First-principles data

180° domain wall on the (10-10) plane in wurtzite ZnO, (10-10) inversion domain boundary, IDB* structure, εxx = εyy = -1% with z ∥ c | HSE06 on r2SCAN+rVV10 geometries (remark: not checked against measurements; small changes of the gap are unreliable) | calculated band gap (of a single domain, on the supercell's k-mesh) 2.52 eV | calculated band gap (with the walls, on the supercell's k-mesh) 2.52 eV | valence band edge relative to a single domain's 0.04 eV | conduction band edge relative to a single domain's 0.03 eV
Si(001)-(2×1) with all other surface sites capped by Cl, reaction SiH3CH3(g) → SiH2CH3* + H* (dissociative adsorption) at the two atoms of one dimer (bare Si and bare Si), periodic surface cell, 2.36 nm² | r2SCAN+rVV10 (remark: this method missed its lab check on barriers) | activation barrier (from the adsorbed state) 0.30 eV | transition-state energy (relative to the separated reactants) -0.48 eV | reverse barrier 2.03 eV
the gas-phase dissociative ionization e⁻ + TaO2H → Ta(O)H + O⁺ + 2 e⁻ | ωB97M-V//ωB97X-D3(BJ) (remark: not checked against measurements; a ground state's spin is unsure) | thermochemical threshold energy at 0 K 20.93 eV
cubic zinc-blende Ga0.75Sc0.25N with 16.7% of the cations substituted by Al, stress-free, Ga28Sc12Al8N48 SQS supercell, one configuration | r2SCAN+rVV10 | volume per cation site 23.74 Å³
amorphous In-Ga-Zn-O (In:Ga:Zn = 1:2:1), In atom (with a share of the trapped electrons; neighbours O at 2.07, 2.11, 2.20, 2.23 and 2.32 Å; nearest metal In at 2.76 Å; 2.04 Å from the defect) at an O vacancy (charge 0; the missing O was bonded to 3 In; nearest metals In at 1.8 Å, In at 2.0 Å, In at 2.6 Å, Ga at 3.4 Å and Ga at 4.0 Å) | HSE06 ΔSCF on r2SCAN geometries (remark: not checked against measurements; a learned potential made the glass; includes a lasting rearrangement of the glass) | core-level In 3d binding-energy shift (relative to its element's mean in the defect-free film) -1.02 eV
Na1 Pd3 Si2 (Imm2), r2SCAN-relaxed structure, c < a < b | HSE06 | product ρλ of resistivity and mean free path (constant mean free path, along a) 34.4 ×10⁻¹⁶ Ω m² | product ρλ of resistivity and mean free path (constant mean free path, along b) 27.6 ×10⁻¹⁶ Ω m² | product ρλ of resistivity and mean free path (constant mean free path, along c) 33.1 ×10⁻¹⁶ Ω m² | product ρλ of resistivity and mean free path (constant mean free path, from the conductivity's mean over directions) 31.4 ×10⁻¹⁶ Ω m²
α-cristobalite SiO2(101) precovered with 4.9 F/nm², with a further 2.5 HF/nm² adsorbed, removal of one surface atom as H2O(g), 1.63 nm^2 surface supercell | rev-vdW-DF2//r2SCAN+rVV10 (remark: not checked against measurements; a rebuilt layer, which a real surface needn't reach; an upper bound) | removal energy (at the easiest site found, with any ligands taken from the surface) 3.99 eV
Ni (single atom) / free-standing pristine 1L 1T-PtSe2 | HSE06+rVV10 on r2SCAN+rVV10 geometries (remark: not checked against measurements; may not be converged) | barrier to pass through the sheet from where it lands 0.80 eV
the gas-phase reaction SbH2(OEt) → SbH2 + OEt | r2SCAN-D4//PBE0-D3(BJ) (remark: not checked against measurements) | bond dissociation enthalpy at 298 K 248.4 kJ/mol
fcc Ir(100) with an ordered (1×1) O monolayer, primitive 2D unit cell of the surface | r2SCAN (remark: not checked against measurements; the layer's order was imposed; the layer has no moiré or disorder to scatter from) | fraction of electrons reflected into another band 0.15
the reaction CHNH2* → NH2* + CH* on Al/Ni-terminated NiAl(110) | rev-vdW-DF2 | C-N distance in the transition state (breaking bond) 2.18 Å | magnitude of the transition state's imaginary frequency (rigid slab) 288 cm-1 | net Bader charge on the adsorbate in the transition state -1.27 e | zero-point correction to the forward barrier -0.13 eV
pristine (100) facet of Cu, ordered monolayer of the phosphonic acid C12H11O3P (R-PO(OH)2 → RPO3H* + ½ H2, R = biphenyl-4-yl), 3.94 × 10¹⁴ molecules/cm², 2 per cell | r2SCAN+rVV10 on rev-vdW-DF2 geometries (remark: this kind of calculation missed its lab check; such changes were mostly too negative) | change in work function on coating -1.78 eV